Calculated properties

Crystal & Space group & Method & ΔH$_f$ [eV/atom] \\
\hline
rhombohedral Rb$_4$HgP$_2$ & R-3m, #166 & PBEsol & -0.35 \\
trigonal NaScCdF$_6$ & P3, #143 & RPA@r2SCAN & -3.28 \\
monoclinic LuH$_2$S$_2$Cl & P2$_1$/m, #11 & AM05 & -1.23 \\
rhombohedral ordered Ga$_{0.4}$Al$_{0.6}$P & R3m, #160 & PBEsol & -0.51 \\